Q: What does r2SCAN give for Cl6 Fr2 Mn1 [Fm-3m, #225]?
A: The theoretical energy gap is 1.6 eV.

Q: What does HSE06 give for BaSr2CaSe4 [Cmmm] (+0.75% biaxial strain in the (010) plane)?
A: The theoretical energy gap is 2.9 eV.

Task: estimate the PBEsol result for BaZnGa2Ge [I-4m2].
Answer: theoretical energy gap 0.0 eV

Task: estimate the HSE12+SOC result for A-type Ac2O3 (pressure: 8 GPa).
Answer: theoretical energy gap 5.5 eV